First-principles data

We ran r2SCAN on the actinium aluminum germanide Ac2Al2Ge in Cmcm and found that its energy of formation is -0.6 eV per atom.
We ran HSE06 on Mn2OF3 in Imma and found that its sizes of the largest moments within atomic spheres (Mn) is 4.10 μB.
We ran HSE06 on LiAgCo2F8 in Cmmm and found that its calculated least direct gap is 0.90 eV.
We ran r2SCAN on zircon-type dysprosium orthovanadate and found that its electrons per atom (filled shells, Dy 5d) is 1.1, its band centre from the valence band top (filled shells, Dy 5d) is -2.60 eV, its electrons per atom (filled shells, V 3d) is 2.9, its band centre from the valence band top (filled shells, V 3d) is -3.01 eV, its electrons per atom (filled shells, O 2p) is 4.8 and its band centre from the valence band top (filled shells, O 2p) is -1.93 eV.
When trimagnesium diantimonide (Mg3Sb2) in R-3c is calculated with r2SCAN+rVV10, the mean Bader basin volume (Mg) is 8.0 Å³ and the mean Bader basin volume (Sb) is 56.0 Å³.
We ran r2SCAN+rVV10 shifted to the HSE06 gap on Cs3GeAsSe5 in P21/c and found that its onset of direct absorption at 1 per μm is 2.79 eV, its calculated onset above band gap is 0.05 eV, its onset of direct absorption at 10 per μm is 3.05 eV, its direct absorption at 589 nm is 0.00 per μm and its efficiency of an ideal solar cell 0.5 μm thick by direct absorption is 7.1 %.
When the Sc-Rh-Ga compound ScRh3Ga2 in P-3m1 is calculated with r2SCAN, the volume is 14 Å³ per atom.
When Y2Ru2Ge in C2/c is calculated with r2SCAN, the shear modulus is 38.8 GPa, the Young's modulus is 105 GPa, the Poisson ratio is 0.35, the density is 7.49 g/cm³, the hydrostatic bulk modulus is 115 GPa and the universal anisotropy index is 0.78.